{"compound": "cubic yttrium sesquioxide", "system": "complex formed by a Ca-on-Y substitution and an Al-on-Y substitution (CaY–AlY), charge 0, spin 1/2, on the Y site with 6 O at a mean 2.28 Å and the Y site with 6 O at a mean 2.28 Å, about C1 symmetry, nucleus: Y with 6 O at 2.24 to 2.35 Å, 5.0 Å from the atom with the most spin", "method": "PBEsol on HSE06 geometries", "remark": "a lower, rearranged state exists; the isotropic part lacks core polarization", "⁸⁹Y isotropic hyperfine coupling constant [MHz]": 0.18, "anisotropic ⁸⁹Y hyperfine parameter b (A∥ = a + 2b) [MHz]": -0.74}